Calculated properties

crystal, space group, case, method, remark, result, experiment
Pt2ZnSi2(110) surface, "C2/m, no. 12", 12.4 Å thick film, hybrid DFT (HSE06), "doubtful: the cells may differ in a second way, such as a distortion that only some of them made, so their differences needn't come from the stated change", work function 4.74 eV, -
MgNi2Cu3, R-3m, "(0001) surface, 12.5 Å film", hybrid DFT (HSE06), doubtful: it includes the strain energy of another functional's geometry, surface energy 1.12 J/m2, -
Ga5Al2As4Sb3, P1, "neutral Sb-on-Ga antisite (site 5 of 5), 42-atom cell, from the pure elements", DFT (LDA), doubtful: it includes the strain energy of another functional's geometry, defect formation energy 1.76 eV, -
Ti2V2CN3(11-20) surface, "R-3m, no. 166", 5.9 Å thick film, DFT (r2SCAN), -, density of states within about 0.2 eV of the Fermi level 0.466 states/eV per atom, -
MgAc2O4(100) surface, "I4/mmm, no. 139", 7.9 Å thick film, DFT-PBEsol, -, electron affinity 1.55 eV, -
Ru3CuAl2, "P-3m1, no. 164", -, WC, -, density of states within about 0.2 eV of the Fermi level 1.085 states/eV per atom, -
RuCo5Al6(010) surface, "Cmmm, no. 65", 18.1 Å thick film, DFT-PBEsol, -, surface energy 2.59 J/m2, -
Hf6CN5(010) surface, "Cmmm, no. 65", 13.6 Å thick film, DFT (r2SCAN), -, density of states within about 0.2 eV of the Fermi level 0.252 states/eV per atom, -
Sc2PdGa3(10-10) surface, "P6_3/mmc, no. 194", 9.1 Å thick film, DFT-PBEsol, -, surface energy 1.32 J/m2, -
CoSi, Pnma, "(100) surface, 5.3 Å film", DFT (LDA), -, work function 5.19 eV, CoSi (P213): work function 4.87 eV (polycrystal)
MoVTe4, "P-3m1, no. 164", -, DFT (r2SCAN), -, largest spin moment on one atom 1.247 μB, -
TiNi2Cu, Pmmn, "(001) surface, 8.7 Å film", hybrid DFT (HSE06), -, calculated band gap 0.00 eV, -